Calculated properties

monoclinic AgAuNi4Sn4 (space group No. 6), +1.2% uniaxial strain along [010] | SevenNet-l3i5 (machine-learned potential) | volume 17 Å³ per atom